{"compound": "reaction CNH* → NH* + C* on Al-terminated D023-ZrAl3(110)", "method": "RPBE//rev-vdW-DF2", "E_a from the adsorbed reactant [eV]": 0.48}
{"compound": "H atom transfer from adsorbed CH3CHCH3 to the Al-terminated Ni2Al3(10-11) surface, leaving CH3CCH3*", "method": "rev-vdW-DF2", "remark": "this method missed its lab check", "E_a from the adsorbed reactant [eV]": 1.39}
{"compound": "the reaction Rh(hfac)(CO)2* → Rh(hfac)(CO)* + CO* on Rh(211) precovered with 10.1 H per nm²", "system": "1.78 nm² cell, hfac: hexafluoroacetylacetonate", "method": "RPBE//rev-vdW-DF2", "remark": "the reactant is unbound in this method, so this means little", "E_a from the adsorbed reactant [eV]": 0.04}
{"compound": "surface reaction CO(ads) → C(ads) + O(ads) on Ir(111) with CO preadsorbed at a coverage of 3.9 nm⁻²", "system": "1.03 nm² of surface per periodic cell", "method": "r2SCAN+rVV10//rev-vdW-DF2", "remark": "the same calculation in rev-vdW-DF2 missed its lab check on clean surfaces' barriers", "E_a from the adsorbed reactant [eV]": 3.28, "reverse activation barrier from the separately adsorbed products [eV]": 2.17, "E_TS relative to the gas-phase reactant [eV]": 1.10, "transition-state destabilisation relative to the clean surface, both energies referenced to the gas (positive = less stable) [eV]": 0.28}
{"compound": "reaction Al(hfac)(CH3)2* → Al(hfac)(CH3)* + CH3* on Al/Cu-terminated η2-CuAl(001) (axes b < c < a)", "system": "hfac: hexafluoroacetylacetonate", "method": "optB88-vdW//rev-vdW-DF2", "remark": "the same calculation in rev-vdW-DF2 missed its lab check", "E_a from the adsorbed reactant [eV]": 0.60, "E_TS relative to the gas-phase reactant [eV]": -2.46}
{"compound": "the reaction NiCl2* → NiCl* + Cl* on Si-terminated NiSi2(111) precovered with 15.6 Si per nm²", "system": "1.15 nm² cell", "method": "r2SCAN+rVV10//rev-vdW-DF2", "remark": "the same calculation in rev-vdW-DF2 missed its lab check on clean surfaces' barriers; an adsorbed state may be short-lived; it may split as it lands", "E_a from the adsorbed reactant [eV]": 0.04}
{"compound": "Ru(acac)2(CO)2* → Ru(acac)(CO)2* + acac* on Ru(0001)/NH (5.7 NH per nm²)", "system": "1.59 nm² cell, acac: acetylacetonate", "method": "optB88-vdW//rev-vdW-DF2", "remark": "the same calculation in rev-vdW-DF2 missed its lab check on clean surfaces' barriers; DFT didn't follow the whole path", "E_a from the adsorbed reactant [eV]": 0.82}
{"compound": "decomposition of surface-bound NbCl5 to surface-bound NbCl4 and Cl on Si-terminated NbSi2(10-12) bearing an Cl precoverage of 7.8 per nm²", "system": "1.53 nm² of surface per periodic cell", "method": "RPBE//rev-vdW-DF2", "remark": "the surface itself rearranges; the layer has a lower arrangement that the search missed; the saddle has no imaginary mode on a rigid slab; the layer rearranges into a higher form than its reference, and a lower one may exist; the reactant is unbound in this method, so this means little", "E_a from the adsorbed reactant [eV]": 4.91}
{"compound": "H atom transfer from adsorbed CHOH to the Al-terminated NiAl(100) surface, leaving HCO*", "method": "rev-vdW-DF2", "remark": "this method missed its lab check", "E_a from the adsorbed reactant [eV]": 0.45}
{"compound": "the reaction SiHCl3* → SiCl3* + H* on Si-terminated tetragonal MoSi2(112) precovered with 5.6 I per nm²", "system": "1.24 nm² cell", "method": "r2SCAN+rVV10//rev-vdW-DF2", "remark": "the same calculation in rev-vdW-DF2 missed its lab check on clean surfaces' barriers; the surface itself rearranges; the barrier may be too high, as the path starts above the reactants' lowest state; the layer rearranges into a higher form than its reference, and a lower one may exist; the search may have missed a lower arrangement of the layer", "E_a from the adsorbed reactant [eV]": 2.41}
{"compound": "elementary step cyclo[CH(SiCl)CHCHCHCH]* → cyclo[CH(Si)CHCHCHCH]* + Cl* on Si-terminated HfSi (210), axes b < c < a", "method": "optB88-vdW//rev-vdW-DF2", "remark": "the same calculation in rev-vdW-DF2 missed its lab check", "E_a from the adsorbed reactant [eV]": 0.18}
{"compound": "MoF5* → MoF4* + F* on Mo(110) already carrying 3.6 × 10¹⁴ C2H5/cm²", "system": "1.12 nm² of surface per periodic cell", "method": "rev-vdW-DF2", "remark": "this method missed its lab check on clean surfaces' barriers; it may split as it lands", "E_a from the adsorbed reactant [eV]": 0.36}
{"compound": "reaction Hf(HBr)N* → HfN* + HBr* on Hf/N-terminated HfN(100)", "method": "RPBE//rev-vdW-DF2", "remark": "freeing the products takes more than this barrier; a reactant or product has no intact minimum; further bonds break past the saddle", "E_a from the adsorbed reactant [eV]": 0.18}
{"compound": "reaction NiCp(NO)* → Ni(NO)* + (Cp)* on Ni-terminated δ-Ni2Si(100) (axes b < a < c) precovered with 4.8 I per nm²", "system": "1.05 nm² of surface per periodic cell", "method": "rev-vdW-DF2", "remark": "this method missed its lab check on clean surfaces' barriers; the saddle has no imaginary mode on a rigid slab", "E_a from the adsorbed reactant [eV]": 0.90, "E_TS relative to the gas-phase reactant [eV]": -0.53}
{"compound": "the reaction SiH3Cl* → SiH3* + Cl* on Si-terminated IrSi(011) (axes b < a < c) precovered with 19.1 Ir per nm²", "system": "1.57 nm² cell", "method": "RPBE//rev-vdW-DF2", "remark": "it may split as it lands; the path may rise further; only an estimate, as no saddle converged; a reactant or product has no intact minimum; further bonds break past the saddle", "E_a from the adsorbed reactant [eV]": 0.35}
{"compound": "SiBrCH3* → CH3* + SiBr* on Si-terminated Mo5Si3(110)", "method": "rev-vdW-DF2", "remark": "this method missed its lab check", "E_a from the adsorbed reactant [eV]": 1.58}
{"compound": "the reaction SiH2I2* → SiH2I* + I* on Ru/Si-terminated CsCl-type RuSi(110) precovered with 6.2 CO per nm²", "system": "0.97 nm² cell", "method": "RPBE//rev-vdW-DF2", "remark": "it may split as it lands; the saddle has no imaginary mode on a rigid slab; the reactant is unbound in this method, so this means little", "E_a from the adsorbed reactant [eV]": 1.31}
{"compound": "the reaction SiH3Cl* → SiH2Cl* + H* on Si-terminated tetragonal WSi2(112) precovered with 4.8 CH3 per nm²", "system": "1.24 nm² cell", "method": "rev-vdW-DF2", "remark": "this method missed its lab check on clean surfaces' barriers; the surface itself rearranges; the layer rearranges into a higher form than its reference, and a lower one may exist", "E_a from the adsorbed reactant [eV]": 1.34, "reverse activation barrier from the separately adsorbed products [eV]": 1.57, "E_TS relative to the gas-phase reactant [eV]": 1.11}
{"compound": "reaction AlI3* → AlI2* + I* on Al-terminated θ-CuAl2(001) precovered with 2.2 Me-amd per nm²", "system": "1.83 nm² cell, Me-amd: N,N'-dimethylacetamidinate", "method": "rev-vdW-DF2", "remark": "this method missed its lab check on clean surfaces' barriers; the layer rearranges into a higher form than its reference, and a lower one may exist; the layer has a lower arrangement that the search missed", "E_a from the adsorbed reactant [eV]": 0.39}
{"compound": "reaction Si3H8* → SiH3SiH2* + SiH3* on Si-terminated CoSi2(111) precovered with 0.7 iPr-dad per nm²", "system": "1.49 nm² cell, iPr-dad: 1,4-diisopropyl-1,4-diazabutadiene", "method": "rev-vdW-DF2", "remark": "this method missed its lab check on clean surfaces' barriers", "E_a from the adsorbed reactant [eV]": 0.82, "reverse activation barrier from the separately adsorbed products [eV]": 2.35, "E_TS relative to the gas-phase reactant [eV]": 0.14}
{"compound": "*Al(CH3)3 decomposition to *Al(CH3)2 + *CH3 over the Al-terminated (100) facet of RuAl already covered by 14.9 F adatoms per nm²", "system": "1.07 nm² of surface per periodic cell", "method": "RPBE//rev-vdW-DF2", "remark": "the surface itself rearranges", "E_a from the adsorbed reactant [eV]": 0.94, "reverse activation barrier from the separately adsorbed products [eV]": 1.15}
{"compound": "*SiH3N(C(CH3)(NCH(CH3)2))(CH(CH3)2) → *iPr-amd + *SiH3 step on copper (111)", "system": "iPr-amd: N,N'-diisopropylacetamidinate", "method": "rev-vdW-DF2", "remark": "this method missed its lab check; a lower, chelated state may have been missed", "E_a from the adsorbed reactant [eV]": 0.49}
{"compound": "elementary step TiCl* → Ti* + Cl* on the (0001) surface of Ti5Si3 with mixed Si/Ti termination", "method": "rev-vdW-DF2", "remark": "this method missed its lab check", "E_a from the adsorbed reactant [eV]": 0.46}
{"compound": "dissociation of adsorbed CF4 into adsorbed CF3 and F on W(110)", "method": "RPBE//rev-vdW-DF2", "E_a from the adsorbed reactant [eV]": 1.44, "E_TS relative to the gas-phase reactant [eV]": 1.51}